| Crystal | Symmetry | Case | Functional | Result | lab value |
|---|---|---|---|---|---|
| monoclinic PtPd$_7$Zr$_4$Mg$_4$ | Cm | - | optPBE-vdW | density of states within about 0.4 eV of the Fermi energy 0.620 states/eV per atom | - |
| tetragonal In$_3$CuP$_2$Te$_2$ | P$\bar{4}$m2 | - | PET-MAD-S 1.6+D3(BJ) (machine-learned potential) | lowest zone-centre optic mode frequency (negative when imaginary) 46.69 cm-1 | - |
| tetragonal iridium disulphide (IrS$_2$) | P4$_2$/mnm | - | GGA-PBEsol | calculated energy gap 0.00 eV | IrS2 (orthorhombic, Pnma): optical gap = 0.9 eV (polycrystal, p-type) |
| monoclinic iron monosilicide (FeSi) | P2$_1$/c | +1.6% uniaxial strain along [100] | vdW-DF2 | density of states within about 0.2 eV of the Fermi energy 0.931 states/eV per atom; spin polarization near the Fermi level -42.67 %; maximum local spin moment 0.921 Bohr magnetons; ΔE vs. the undeformed cell 2.454 meV per atom; tension-positive uniaxial stress 3.975 GPa | - |
| monoclinic C$_6$H$_4$ClNO | P2$_1$ | +1% biaxial strain in the (100) plane | DD-r2SCANH | calculated energy gap 3.49 eV | - |
| PuNi2Si2 | I4/mmm | - | GGA-PBEsol | length of lattice vector a 3.873 Å; lattice parameter c 9.690 Å; density ρ 9.540 g/cm^3; mean nearest-neighbour distance 2.427 Å | - |
| rhombohedral VMn$_3$Ag$_3$S$_8$ | R$\bar{3}$m | - | PET-OMat-S (machine-learned potential) | C$_{11}$ 90.76 GPa; C$_{12}$ 31.50 GPa; C$_{13}$ 47.52 GPa; C$_{33}$ 85.63 GPa; C$_{44}$ -0.40 GPa | - |
| triclinic Pb4Cu4TeSSe4 | P-1 | biaxially strained by -2.4% in the (100) plane | MACE-MPA-0 (machine-learned potential) | ΔE vs. the undeformed cell 3.381 meV per atom; average in-plane normal stress (+ tensile, − compressive) -0.916 GPa | - |